Calculated properties

Crystal & Method & Remark & Result \\
\hline
non-crystalline silicon aluminum oxynitride (Si0.51Al0.49O1.009N0.497) & r2SCAN with HSE06's shift & a learned potential made the glass & calculated Tauc gap 5.39 eV; refractive index at 633 nm 1.765 \\
non-crystalline silicon zirconium aluminum oxynitride (Si0.66Zr0.22Al0.12O0.496N0.963) & r2SCAN with HSE06's shift & a learned potential made the glass & calculated Tauc gap 3.56 eV; refractive index at 633 nm 2.093 \\
non-crystalline Hf0.44Zr0.4Y0.16O1.92 & r2SCAN with HSE06's shift & a learned potential made the glass & calculated Tauc gap 5.23 eV; refractive index at 633 nm 2.122 \\
amorphous Si75Al19B6 oxynitride with 8% N & r2SCAN with HSE06's shift & a learned potential made the glass & calculated Tauc gap 6.42 eV; refractive index at 633 nm 1.528 \\
non-crystalline Te0.63Ge0.13Sn0.13Si0.11 & r2SCAN with HSE06's shift & a learned potential made the glass; this method failed a lab check: Tauc gap, between like materials & calculated Tauc gap 0.426 eV \\
non-crystalline Hf0.58Zr0.25Al0.12Sc0.05O1.92 & r2SCAN with HSE06's shift & a learned potential made the glass & calculated Tauc gap 5.38 eV; refractive index at 633 nm 2.077 \\
amorphous As36Sb28S19Se17 & r2SCAN with HSE06's shift & a learned potential made the glass; this method failed a lab check: Tauc gap, between like materials & calculated Tauc gap 1.05 eV \\
non-crystalline Si0.56Mg0.44O1.56 & r2SCAN with HSE06's shift & a learned potential made the glass & calculated Tauc gap 5.90 eV; refractive index at 633 nm 1.585 \\
non-crystalline In0.41Sn0.37Al0.22O1.69 & r2SCAN with HSE06's shift & a learned potential made the glass & calculated Tauc gap 2.51 eV; refractive index at 633 nm 2.012 \\
non-crystalline Se0.44Sb0.27As0.17Si0.12 & r2SCAN with HSE06's shift & a learned potential made the glass; this method failed a lab check: Tauc gap, between like materials & calculated Tauc gap 1.19 eV \\
amorphous Ge19Sb17Se64 & r2SCAN with HSE06's shift & a learned potential made the glass; this method failed a lab check: Tauc gap, between like materials & calculated Tauc gap 1.75 eV \\
non-crystalline Ge0.44Se0.31Sb0.25 & r2SCAN with HSE06's shift & a learned potential made the glass; this method failed a lab check: Tauc gap, between like materials & calculated Tauc gap 0.417 eV \\
non-crystalline La0.82Zr0.18Ox & r2SCAN with HSE06's shift & a learned potential made the glass & calculated Tauc gap 4.97 eV; refractive index at 633 nm 2.096 \\
non-crystalline Si0.35Al0.28B0.2Mg0.17O1.59 & r2SCAN with HSE06's shift & a learned potential made the glass & calculated Tauc gap 6.56 eV; refractive index at 633 nm 1.555 \\
non-crystalline aluminum lanthanum oxynitride (Al0.63La0.37O0.879N0.414) & r2SCAN with HSE06's shift & a learned potential made the glass & calculated Tauc gap 3.90 eV; refractive index at 633 nm 2.028 \\
amorphous Hf43Si30Al27 oxide & r2SCAN with HSE06's shift & a learned potential made the glass & calculated Tauc gap 5.85 eV; refractive index at 633 nm 1.797 \\